Calculated properties

r²SCAN + transition-state theory with a kT/h prefactor gives an O vacancy near the interface of SiO2-on-Si(001) (structure model 3) (5.7 Å into the amorphous SiO2 from interface 1, total charge 0, reaction: Si-Si + NH3 → Si-NH2 + H-Si) (remark: one path at one site in one model; an end point may not be fully relaxed; may include a change elsewhere in the stack; more than one step, with one saddle converged; the path dips below its start; not checked against measurements) a log10 of the zero-point-corrected forward rate per second (at 125 °C) of -0.9 and a log10 of the zero-point-corrected forward rate per second (at 400 °C) of 5.0.
PBEsol on HSE06 geometries predicts that the Cd–Ca complex (Cd_Ga–Ca_Ga) in hexagonal gallium nitride (charge +1, spin 3/2, about C1 symmetry, nucleus: Ga with 4 N at 1.91 to 1.94 Å, 5.45 Å from the atom with the most spin) (remark: a state with opposed spins is lower; the ground state is unsure) has a quadrupole coupling eQVzz/h of ⁶⁹Ga of 7.57 MHz and a net spin on the atom (in its Voronoi cell) of 0.000 electrons.
r²SCAN on PBEsol geometries predicts that randomly placed P atoms on Al sites in CuAl2 (I4/mcm) (11.9 per 100 lattice sites, or 18% of the Al sites) (remark: many defects may have changed form on relaxing; not fully relaxed) has a rough share of the projected density of states at the Fermi level (on Cu) of 52 %, a rough share of the projected density of states at the Fermi level (on Al) of 34 % and a rough share of the projected density of states at the Fermi level (on P) of 14 %.
ωB97M-V/C-PCM//B3LYP-D4 predicts that Ge–Ge scission by HF in aqueous media (germanium modeled as the Ge(GeH3)(OH)2–GeH3 cluster) (1 further explicit water, etchant at 1 mol/L, an alternative to the lowest path found, direct path with no adduct) (remark: this method missed its lab check; ωB97M-V's barriers for Ge and SiGe are far above those from measured etch rates) has a Gibbs energy barrier at 25 °C (largest rise from the reactants or any minimum reached first) of 202.4 kJ/mol.
HSE06 gives Pd on the Ga site in CuAu-ordered Ga0.5Al0.5As (P-4m2) (ordered phase of the alloy) a distance from the Pd atom to its nearest neighbour, As (charge -2) of 2.44 Å and a displacement of the Pd atom from the lattice site (charge -2) of 0.04 Å.
r²SCAN+rVV10 gives dicobalt hexacarbonyl tert-butylacetylene adsorbed on Si0.5Ge0.5(100)-(2×1), with one Cl on each dimer atom (intact molecule, surface coverage 0.41 nm^-2) (remark: one random arrangement of the alloy) a net Bader charge on the adsorbate of 0.00 e and a vacuum level shift on adsorption of 0.12 eV.
PBEsol gives Mg-doped polar orthorhombic Hf0.75Zr0.25O2 (Pca2₁) with Mg on 3.12% of cation sites and charge-compensating vacancies on 1.56% of O sites (fully relaxed, single Hf23Zr8MgO63 SQS) (remark: not checked against measurements) a lattice constant a of 5.227 Å, a lattice constant b of 5.024 Å and a lattice constant c of 5.060 Å.
PBEsol on rescaled r²SCAN geometries gives S trapped at a vacancy of Mo in MoSi2 (I4/mmm) (S next to 5 Si, including the vacancy's formation, S taken from H2S with release of H2, removed Mo referred to the pure element) (remark: not checked against measurements; vacancy energies converge slowly with the cell's size in this crystal) a solution energy (without zero-point energy) of 5.35 eV and a solution energy (with zero-point energy from r2SCAN) of 5.26 eV.
optB88-vdW//rev-vdW-DF2 predicts that CH3CH2CH2 adsorbed on Al-terminated Ni2Al3(10-11) (remark: the same calculation in rev-vdW-DF2 missed its lab check) has a formation energy (against CH4(g) and H2(g)) of 0.95 eV.
HSE06 ΔSCF on r²SCAN+rVV10 geometries predicts that an F atom (bonded to Al of the surface) of intact adsorbed SF4 on pristine α-Al2O3(0001) (adsorbed at a surface density of 0.73 × 10¹⁴ per cm²) (remark: its lab check passed, but had no case like this; partly dissociated, with a bond stretched by over 18%; at best metastable, as a reacted form is lower; less sure, as electrons probably drifted into a level that the hole pulls down) has a core-level F 1s binding energy (from the vacuum level of the adsorbate-free surface, calibrated to one measured line) of 690.80 eV.
harmonic transition-state theory on rev-vdW-DF2 predicts that the reaction Ru(cod)(CO)2* → Ru(CO)2* + cod* on Ru(0001) (cod: 1,5-cyclooctadiene) (remark: this method missed its lab check on barriers; a ligand is bound by another atom than usual; a much lower path may exist; DFT didn't follow the whole path; the saddle is mainly another motion than the bond's breaking) has a log10 of the backward rate constant in s⁻¹ (300 °C, per site at unit coverages) of -2.9.
HSE06 predicts that the Mg–B complex (Mg_Si–B_Si) in 4H-silicon carbide (P63mc) (energetically preferred configuration in each charge state) (remark: not checked against measurements) has a change in formation energy at a hydrostatic volume change of -1.5% (charge -2, Fermi level at the valence band top) of 28 meV, a change in formation energy at a hydrostatic volume change of +1.5% (charge -2, Fermi level at the valence band top) of -33 meV, a change in formation energy at -2% biaxial strain in the (001) plane (charge -2, Fermi level at the valence band top) of -149 meV, a change in formation energy at +2% biaxial strain in the (001) plane (charge -2, Fermi level at the valence band top) of -289 meV, a change in formation energy at -1% strain under uniaxial stress along [100] in the most favourable orientation (charge -2, Fermi level at the valence band top) of -140 meV and a change in formation energy at +1% strain under uniaxial stress along [100] in the most favourable orientation (charge -2, Fermi level at the valence band top) of -103 meV.
LAK on r²SCAN geometries gives a Zn atom (bonded to 4 O; 3.31 Å from the defect) at an O vacancy (charge 0; the missing O was bonded to 1 In and 3 Zn; nearest metals Zn at 1.7 Å, Zn at 1.8 Å, In at 2.2 Å, Zn at 2.7 Å and In at 3.0 Å) in amorphous In-Zn oxide (In:Zn = 1:2) (remark: such values missed their lab check; a learned potential made the glass; it may ionize in a larger cell; includes a lasting rearrangement of the glass) a quadrupole coupling C_Q of ⁶⁷Zn of 7.4 MHz.
HSE06 predicts that the H–Ti complex (H_i–Ti_Si) in beta-silicon nitride (P63/m) (energetically preferred configuration in each charge state) (remark: not checked against measurements) has a lowest principal value of the elastic dipole (positive if it expands the crystal) (charge -1, Fermi level at the valence band top) of 8.8 eV, a middle principal value of the elastic dipole (positive if it expands the crystal) (charge -1, Fermi level at the valence band top) of 16.3 eV and a highest principal value of the elastic dipole (positive if it expands the crystal) (charge -1, Fermi level at the valence band top) of 21.5 eV.
optB86b-vdW on r²SCAN geometries predicts that dissolved Cd in Os (P63/mmc) (remark: the same calculation in r2SCAN missed its lab check on differences between solutes) has an equilibrium activation energy of diffusion by vacancies, from its most stable site of 5.77 eV.
RPBE//r²SCAN+rVV10 gives the reaction H2S(g) → S(surface) + H2(g) on Al(100) + 0.8 S/nm² (adsorbed on the bare surface) (surface area of 1.27 nm² per cell) (remark: r2SCAN+rVV10 missed its lab check) a mean reaction energy (from zero up to this coverage) of -1.30 eV.
PBEsol + Landauer transport gives Mn replacing Co at the Σ = 3 (112)[1-10] symmetrical tilt grain boundary in C1 (fluorite) CoSi2 (0.96 solutes per nm² of boundary) (remark: the same calculation in r2SCAN missed its lab check on pure metals' clean boundaries; what a magnetic solute adds depends strongly on the functional; may not be converged) a specific resistance of one spin channel alone (spin up) of 3.59 fΩ m² and a specific resistance of one spin channel alone (spin down) of 3.47 fΩ m².
PBEsol gives rutile-structured TiO2 with Ti-site co-substitution of 2 Y and 1 W per 16-f.u. supercell (lowest-energy configuration found, relaxed to zero stress, space group P1, parent rutile axes with a ≤ b) (remark: not checked against measurements; the rutile cell can't hold a distortion that may lower it) a lattice constant a of 4.637 Å, a lattice constant b of 4.657 Å, a lattice constant c of 3.033 Å, a volume per formula unit of 32.75 Å³ and a largest deviation of a cell angle from 90° of 1.0 degrees.
LC-ωPBE-D3(BJ)/SMD//B3LYP-D4 predicts that aqueous Si–O scission in a Si(OSiH3)3-OH cluster used to model SiO2 (H2O as the attacking species, H2PO4⁻ as the assisting anion) (microsolvated by 3 extra waters, 1 mol/L etchant, associative route) (remark: this method missed its lab check) has a Gibbs energy barrier at 25 °C (largest rise from the reactants or any minimum reached first) of 58.8 kJ/mol and a log10 of the Eyring rate per bond in s⁻¹ (25 °C, 1 mol/L of etchant) of 2.5.
RPBE on r²SCAN geometries predicts that Na diffusing by the vacancy mechanism in RuTi (Pm-3m) (occupying the Ru lattice site, associated with a missing Ru atom) (remark: not checked against measurements; an upper bound; activation energies built on it missed their lab check) has a migration barrier (in all three dimensions) of 3.74 eV and a top of the highest hop in which the guest moves (above the lowest guest-vacancy pair) of 1.56 eV.
HSE06 gives Sb on La's site in hexagonal La2O3 (P-3m1) (charge -1, spin 1/2, about Cs symmetry, nucleus: La with 7 O at 2.33 to 2.79 Å, 3.93 Å from the atom with the most spin) (remark: this charge is never the stable one; the isotropic part lacks core polarization) an isotropic ¹³⁹La hyperfine coupling a of 7.27 MHz and an axial ¹³⁹La hyperfine coupling b (A∥ = a + 2b) of 1.73 MHz.
HSE06 on r²SCAN geometries predicts that cubic BN (F-43m) with a 1.56% O fraction on the N sublattice (1.3×10²¹ cm⁻³) (neutral dopants in a periodic supercell, undoped r2SCAN lattice parameters, without SOC) (remark: this method missed its lab check) has a theoretical change in the band gap on doping (between the host-like band edges) of -0.100 eV.
r2SCAN predicts that an O atom (bonded to 3 Ga; 3.71 Å from the defect) at interstitial H (charge +1; as a hydroxyl; nearest metals Ga at 2.3 Å, Ga at 2.5 Å, Ga at 2.5 Å, Ga at 2.7 Å and Zn at 2.8 Å) in amorphous ternary oxide containing gallium and zinc in a mole ratio of 2 to 1 (remark: not checked against measurements; a learned potential made the glass; includes a lasting rearrangement of the glass; without the cell's charged background, about 0.2 eV higher per unit of positive charge; with the core hole its sign may differ) has an initial-state O 1s binding-energy shift (relative to its element's mean in the defect-free film) of 0.01 eV and an initial-state O 1s binding-energy shift (relative to the same atom without the defect) of 0.23 eV.
r2SCAN gives an O atom (bonded to 2 Hf at 2.01 to 2.18 Å and 1 Ta at 2.03 Å; 2.2 Å from the defect's centre; 2.1 Å into the amorphous HfO2 from the electrode's outer plane) at interstitial H (1.8 Å into the amorphous HfO2 from the electrode's outer plane) in a stack of amorphous HfO2 layer between (001)-oriented TaN electrodes with an additional 4.8 oxygen atoms per square nanometre (remark: one small model of the interface; the stack has a lower, rebuilt form) a Bader charge of O (ground state) of -1.27 e and a gain of electrons on the atom with a core hole (in the bands within about 1 eV of the Fermi level) of -0.01.
r2SCAN predicts that the Si–Al complex (Si_Ge–Al_Ge) in quartz-type germanium dioxide (charge -1, C1 symmetry, atom: the defect's Si, with 4 O as neighbours) has a single-atom (Einstein) wavenumber (stiffest axis, with all other atoms held) of 725 cm-1, a single-atom (Einstein) wavenumber (middle axis, with all other atoms held) of 652 cm-1 and a single-atom (Einstein) wavenumber (softest axis, with all other atoms held) of 621 cm-1.
r2SCAN gives an O atom (bonded to 2 In and 1 Ga; 3.39 Å from the defect) at interstitial H (charge -1; as H on metal; nearest metals In at 1.8 Å, In at 2.0 Å, Ga at 3.1 Å, Ga at 3.5 Å and Ga at 3.7 Å) in amorphous In-Ga oxide (In:Ga = 1:1) (remark: not checked against measurements; a learned potential made the glass; usually not the lowest form at this charge; without the cell's charged background, about 0.2 eV higher per unit of positive charge; with the core hole its sign may differ) an initial-state O 1s binding-energy shift (relative to its element's mean in the defect-free film) of -0.37 eV and an initial-state O 1s binding-energy shift (relative to the same atom without the defect) of -0.10 eV.
r2SCAN gives O vacancy with 2 added F atoms near the amorphous ZrO2/amorphous SiO2 interface (0.3 Å from interface 1 on the amorphous ZrO2 side) (remark: one site in one model; a lower structure may be missing; not checked against measurements) a binding energy (positive if bound) relative to 2 separate atoms of interstitial F 4.9 Å into the amorphous SiO2 (Fermi level at the VBM of amorphous ZrO2) of 5.59 eV and a binding energy (positive if bound) relative to 2 separate atoms of interstitial F 4.9 Å into the amorphous SiO2 (Fermi level at mid-gap of amorphous ZrO2) of 5.59 eV.
r²SCAN + transition-state theory with r²SCAN vibrations gives the surface vacancy V_Si on Si/W-terminated WSi2(110) (C11b phase) (ideal, unreconstructed surface) (remark: this method missed its lab check on pure metals' adatoms; this ideal face wouldn't be stable in equilibrium) a log10 of the defect's own diffusion coefficient in cm²/s at 300 °C (along [-110]) of -8.7.
HSE06 on r²SCAN geometries gives a Zn atom (bonded to 4 O; 2.42 Å from the defect) at interstitial H (charge -1; as a hydroxyl; nearest metals Zn at 2.4 Å, Zn at 2.4 Å, Zn at 2.5 Å, Ga at 2.6 Å and Zn at 2.8 Å) in amorphous ternary oxide containing gallium and zinc in a mole ratio of 1 to 5 (remark: such values missed their lab check; a learned potential made the glass; metals trap two of the electrons, and in HSE06 such forms are almost never as stable as charge +1) a quadrupole coupling C_Q of ⁶⁷Zn of 19.2 MHz.
HSE06 predicts that the Mg–B complex (Mg_C–B_C) in cubic diamond (carbon) (charge 0, spin 1/2, about Cs symmetry, nucleus: C with 4 C at 1.53 to 1.55 Å, 2.34 Å from the atom with the most spin, mean of 2 alike) has an isotropic ¹³C hyperfine coupling a of 28.0 MHz, an axial ¹³C hyperfine coupling b (A∥ = a + 2b) of 5.28 MHz, a net spin on the atom (in its Voronoi cell) of 0.039 electrons, a net s spin on the atom (in its PAW sphere) of 0.005 electrons and a net p spin on the atom (in its PAW sphere) of 0.025 electrons.
r²SCAN+rVV10 gives a top Al atom (originally bonded to 6 F) carrying 1 Br (the surface has 1 F fewer) on α-AlF3(01-12) at its sixfold site (1.92 nm² cell) a Bader charge of the Al atom of 2.62 e, an outward displacement of the Al atom of -0.01 Å, a length of the Al atom's shortest bond to the surface of 1.83 Å and a number of the Al atom's remaining bonds to the surface of 5.
optB88-vdW//rev-vdW-DF2 predicts that the dissociation of adsorbed CH3CH2I to adsorbed CH3CHI and H on Ir(111) with 3.1 preadsorbed acetylacetonate ligands per nm² (1.61 nm² cell, acac: acetylacetonate) (remark: the same calculation in rev-vdW-DF2 missed its lab check on clean surfaces' barriers; the layer has a lower arrangement that the search missed; the layer rearranges into a higher form than its reference, and a lower one may exist; the search may have missed a lower arrangement of the layer; it binds differently on the clean surface; the clean surface's cell may differ in width) has an energy of the transition state less that on the clean surface, both relative to the gas of 1.98 eV.